First-principles data

hexagonal Ru (P63/mmc), Mg-C pair (Mg on Ru's site and interstitial C), cell with 96 lattice sites, defect–defect distance 2.11 Å, 4 bridging host atoms, C 5-fold coordinated to Ru / RPBE on rescaled r²SCAN geometries (remark: not checked against measurements; the interaction reaches far, so further shells and periodic images may matter) / binding energy of the complex (positive if association is favoured): 0.289 eV
cubic Mo (Im-3m), Ti-B pair (Ti on Mo's site and interstitial B), 108-site cell, d_pair = 4.81 Å, 1 host neighbor in common, CN(B–Mo) = 6 / PBEsol on rescaled r²SCAN geometries (remark: not checked against measurements; the interaction reaches far, so further shells and periodic images may matter) / binding energy of the complex (positive if association is favoured): 0.084 eV